Task: estimate the transition-state theory on optB88-vdW//r2SCAN+rVV10 result for the reaction Mo(cht)(CO)2* + H2 → Mo(cht)(CO)2(H2) (which leaves the surface) on amorphous Al2O3 with 7.2 OH per nm², carrying the product of Mo(cht)(CO)3 → Mo(cht)(CO)2* + CO (in-plane cell area 1.11 nm², pressure of the gas 10 Pa) (remark: not checked against measurements; one patch of a glass that a learned potential made; the slab has a lower form).
Answer: log10(net TOF / s⁻¹) at 150 °C, without competing reactions -8.9, log10(net TOF / s⁻¹) at 250 °C, without competing reactions -5.5, log10(net TOF / s⁻¹) at 350 °C, without competing reactions -3.3 and log10(net TOF / s⁻¹) at 450 °C, without competing reactions -2.0

Q: What does transition-state theory on rev-vdW-DF2//r2SCAN+rVV10 give for the reaction Ru(tmm)(CO)3 → Ru(tmm)(CO)2* + CO* (Ru(tmm)(CO)3 = tricarbonyl(trimethylenemethane)ruthenium) at a full inhibitor layer of (dimethylamino)trimethylsilane (bound by SiMe3(NMe2) → SiC5H14N* + ½ H2; 1.9 per nm²) on bare Ru(0001) (1.57 nm² cell, gas at 10 Pa) (remark: not checked against measurements; from a constrained structure, not a true saddle; the inhibitors move aside, over an unknown barrier; the top may be a constrained point on the way into the layer; with estimated vibrations)?
A: The log10(net TOF / s⁻¹) at 150 °C, without competing reactions is -14.7, the log10(net TOF / s⁻¹) at 250 °C, without competing reactions is -12.2 and the log10(net TOF / s⁻¹) at 350 °C, without competing reactions is -10.5.

Task: estimate the transition-state theory on optB88-vdW//r2SCAN+rVV10 result for the reaction O-H* + CoCp2 → O-Co(C5H5)* + CpH (CoCp2 = bis(cyclopentadienyl)cobalt) at a full inhibitor layer of bis(dimethylamino)dimethylsilane (bound by SiMe2(NMe2)2 + H* → SiC4H12N* + C2H7N; 2.1 per nm²), less one molecule per cell, on a-SiO2 slab with 4.1 surface OH per nm² (in-plane cell area 1.45 nm², pressure of the gas 10 Pa) (remark: not checked against measurements; from a constrained structure, not a true saddle; one patch of a glass that a learned potential made; the reference layer relaxed to a lower form; the slab has a lower form; with estimated vibrations).
Answer: log10(net TOF / s⁻¹) at 150 °C, without competing reactions -4.8, log10(net TOF / s⁻¹) at 250 °C, without competing reactions -4.1 and log10(net TOF / s⁻¹) at 350 °C, without competing reactions -3.6

Task: estimate the transition-state theory on r2SCAN+rVV10 result for the reaction N-H* + Hf(NMe2)4 → N-Hf(NMe2)3* + HNMe2 (Hf(NMe2)4 = tetrakis(dimethylamido)hafnium) at a full inhibitor layer of butanoic acid (bound by nPrCOOH + NH2* → C4H7O2* + NH3; 4.3 per nm²) on NH2/NH-terminated amorphous Si3N4 (4.3 NH2/nm², 4.3 NH/nm²) (in-plane cell area 1.16 nm², pressure of the gas 10 Pa) (remark: not checked against measurements; from a constrained structure, not a true saddle; its edge-sharing tetrahedra may be unusually reactive; one patch of a glass that a learned potential made; the final products' energy is unknown; the slab has a lower form; with estimated vibrations).
Answer: log10(net TOF / s⁻¹) at 150 °C, without competing reactions -55.4, log10(net TOF / s⁻¹) at 250 °C, without competing reactions -46.1 and log10(net TOF / s⁻¹) at 350 °C, without competing reactions -39.8